compound  system  functional  remark  dissociation energy at 0 K [eV]
gas-phase dissociation Zr(NMe2)4⁻ → Zr(NMe2)3 + NMe2⁻  -  ωB97M-V//ωB97X-D3(BJ)  not checked against measurements; the ion is at best metastable  2.93
WF2Cl⁺ → WFCl⁺ + F (gas phase)  -  ωB97M-V//ωB97X-D3(BJ)  not checked against measurements; a ground state's spin is unsure  5.43
the gas-phase dissociation SnF2Cl⁻ → SnFCl⁻ + F  -  ωB97M-V//ωB97X-D3(BJ)  not checked against measurements  5.52
gas-phase dissociation MgEt(OH)⁻ → Mg(OH)⁻ + C2H5  -  ωB97M-V//ωB97X-D3(BJ)  not checked against measurements  1.40
gas-phase reaction CoCl⁻ → Co⁻ + Cl  -  ωB97M-V//ωB97X-D3(BJ)  not checked against measurements; the double hybrid and the other functionals disagree  4.52
gas-phase dissociation GeCl3(OMe)⁺ → GeCl3⁺ + OCH3  -  ωB97M-V//ωB97X-D3(BJ)  not checked against measurements  1.81
gas-phase dissociation SiF2(OEt)⁺ → SiF(OEt) + F⁺  -  ωB97M-V//ωB97X-D3(BJ)  not checked against measurements  14.14
the gas-phase dissociation Cu(thd)⁻ → Cu⁻ + thd  thd: 2,2,6,6-tetramethyl-3,5-heptanedionato  ωB97M-V//ωB97X-D3(BJ)  not checked against measurements  2.78